DFT results

| Crystal | Symmetry | Method | Electronic DOS in a window of about ±0.2 eV centered on the Fermi energy [states/eV per atom] | Spin polarization ratio near the Fermi energy [%] | Modulus of rigidity (Hill average) [GPa] | Modulus of elasticity (Hill average) [GPa] | Largest single-site spin moment (m_max) [Bohr magnetons] | Polycrystalline Poisson's ratio ν (Hill average) |
|---|---|---|---|---|---|---|---|---|
| Fe3Pd4 | C2/m | DFT-PBEsol | 0.860 | -65.13 | 53.18 | 146.1 | 2.953 | 0.373 |